Simulation summary

rutile tin(IV) oxide, zinc at the tin position neighboring niobium at the tin position (Zn_Sn–Nb_Sn), charge 0, spin 1/2, about Cs symmetry, nucleus: Sn with 6 O at 2.01 to 2.08 Å, 4.7 Å from the atom with the most spin by HSE06 (remark: the isotropic part lacks core polarization) -> principal ¹¹⁹Sn hyperfine value (smallest in size) 14.3 MHz, principal ¹¹⁹Sn hyperfine value (middle in size) 14.4 MHz, principal ¹¹⁹Sn hyperfine value (largest in size) 15.3 MHz